First-principles data

r2SCAN with HSE06 band edges run on Mg2Ge3O8 in C2/m, Mg vacancy finished: number of unpaired electrons per defect of charge -1 = 1, number of unpaired electrons per defect of charge -2 = 0.00
r2SCAN with HSE06 band edges run on B6As in R-3m, Te on As's site (remark: further charges may be stable) finished: number of unpaired electrons per defect of charge +1 = 0.00, number of unpaired electrons per defect of charge 0 = 1
r2SCAN+rVV10 with HSE06 band edges run on Ba2MgBiSb in Cmc2_1, orthorhombic, carbon-for-bismuth substitution (C_Bi) finished: number of unpaired electrons per defect of charge 0 = 1, number of unpaired electrons per defect of charge -1 = 0.00
r2SCAN with HSE06 band edges run on Zn3GaAlSe6 in R3, Ga on Zn's site finished: number of unpaired electrons per defect of charge +1 = 0.00, number of unpaired electrons per defect of charge 0 = 1, number of unpaired electrons per defect of charge -1 = 0.00
r2SCAN with HSE06 band edges run on Sr2O(CN2) in R-3m, interstitial Sr (remark: further charges may be stable) finished: number of unpaired electrons per defect of charge +2 = 0.00, number of unpaired electrons per defect of charge +1 = 1, number of unpaired electrons per defect of charge 0 = 0.00
r2SCAN with HSE06 band edges run on La2MgNiO6 in R-3, rhombohedral, zirconium-for-lanthanum substitution (Zr_La) (remark: further charges may be stable) finished: number of unpaired electrons per defect of charge +1 = 0.00, number of unpaired electrons per defect of charge 0 = 1
r2SCAN with HSE06 band edges run on hexagonal Li3P in P6_3/mmc, hexagonal, phosphorus vacancy (V_P) (remark: further charges may be stable) finished: number of unpaired electrons per defect of charge +2 = 1, number of unpaired electrons per defect of charge +1 = 0.00
r2SCAN with HSE06 band edges run on LaRhO3 in Pnma, O vacancy, site 8d at 0.2 0.55 0.7 (remark: further charges may be stable) finished: number of unpaired electrons per defect of charge 0 = 0.00, number of unpaired electrons per defect of charge -1 = 1
r2SCAN with HSE06 band edges run on Sr3(BO3)P in P63/mmc, La on Sr's site, site 2b at 0 0 0.25 (remark: further charges may be stable) finished: number of unpaired electrons per defect of charge +1 = 0.00, number of unpaired electrons per defect of charge 0 = 1
r2SCAN with HSE06 band edges run on NASICON NaSn2(PO4)3 in R-3c, rhombohedral, aluminum-for-tin substitution (Al_Sn) (remark: further charges may be stable) finished: number of unpaired electrons per defect of charge 0 = 1, number of unpaired electrons per defect of charge -1 = 0.00
r2SCAN with HSE06 band edges run on delafossite CuRhO2 in R-3m, rhombohedral, native rhodium interstitial (Rh_i) finished: number of unpaired electrons per defect of charge 0 = 1
r2SCAN with HSE06 band edges run on gamma-Ge3N4 in Fd-3m, Al on Ge's site, site 16d at 0.5 0.5 0.5 (remark: further charges may be stable) finished: number of unpaired electrons per defect of charge 0 = 1, number of unpaired electrons per defect of charge -1 = 0.00